* amorphous InGaZnO4, In atom (bonded to 6 O; 3.35 Å from the defect) at an O vacancy holding one H (charge -1; as H on metal; the missing O was bonded to 2 Ga and 1 Zn; nearest metals Ga at 1.9 Å, Zn at 2.5 Å, Ga at 2.9 Å, Ga at 3.1 Å and In at 3.6 Å): DFT (r2SCAN) (remark: such values missed their lab check, which had only other elements; a learned potential made the glass; metals trap two of the electrons, and in HSE06 such forms are almost never as stable as charge +1; includes a lasting rearrangement of the glass) QCC C_Q for In-115 210 MHz, EFG asymmetry parameter η 0.89